ordered Hg0.25Zn0.75Se (Pmn21, orthorhombic) / HSE / computed least direct gap: 1.70 eV
PdHfF6 (R-3, rhombohedral) / HSE / computed least direct gap: 4.43 eV / computed band gap with spin-orbit coupling: 4.33 eV
LiV3O8 (P21/m) / HSE / computed least direct gap: 3.41 eV / density: 3.50 g/cm³ / energy above competing phases: 28 meV/atom
Te3SeO8 (P-1, triclinic) / HSE / computed least direct gap: 3.99 eV
Cs2SnTe4 (Pnma) / HSE / computed least direct gap: 1.25 eV
SmTmO3 (Pnma, orthorhombic) / HSE (remark: 4f levels left out) / computed least direct gap: 6.40 eV
Li3PaS4 (P2/c, monoclinic) / HSE / computed least direct gap: 2.83 eV
ordered Cd0.2Zn0.8Te (P3m1, trigonal) / HSE / computed least direct gap: 1.81 eV